tetragonal SiS2, +3.38% [110]/[001] shear strain
functional: r²SCAN
calculated minimum direct energy gap: 3.671 eV

Sn2O3 in C2/m
functional: rVV10
calculated minimum direct energy gap: 1.600 eV